Computed values

Task: estimate the r2SCAN+rVV10 result for the reaction O-InEt2* + NH3 → O-InEt(NH2)* + C2H6 (co-reactant's ligand exchange; following O-H* + InEt3 → O-InEt2* + C2H6; the grafted In is bonded to one O and one OH of the surface) on α-cristobalite SiO2(101) slab with 4.9 single Si–OH groups per square nanometer of surface (lateral cell size 1.63 nm²).
Answer: ΔZPE (adsorbed reactants → transition state) -0.14 eV, zero-point vibrational energy (ZPVE) correction to the transition state energy with respect to the isolated reactants -0.03 eV and ZPE contribution to ΔE_rxn (separated products relative to separated reactants) 0.06 eV